DFT results

| crystal | symmetry | case | method | result |
|---|---|---|---|---|
| Mo6NiTe8 | R-3 | - | GGA-PBE | mean density of states in a window of roughly ±0.4 eV centred on EF 0.670 states/eV per atom |
| monoclinic CuRhCo6Ta4 | Cm, monoclinic | pressure: 3 GPa | GGA-PBEsol | mean density of states in a window of roughly ±0.4 eV centred on EF 1.260 states/eV per atom; spin polarisation near the Fermi level -7.65 %; largest atomic spin magnetic moment 0.846 Bohr magnetons |
| antiperovskite PtCr3N | - | ferromagnetic configuration | GGA-PBEsol | mean density of states in a window of roughly ±0.4 eV centred on EF 1.233 states/eV per atom; spin polarisation near the Fermi level 1.87 %; largest atomic spin magnetic moment 0.223 Bohr magnetons |
| monoclinic VTiO4 | C2/c, monoclinic | - | revPBE | mean density of states in a window of roughly ±0.4 eV centred on EF 0.345 states/eV per atom; spin polarisation near the Fermi level 93.16 %; largest atomic spin magnetic moment 1.113 Bohr magnetons |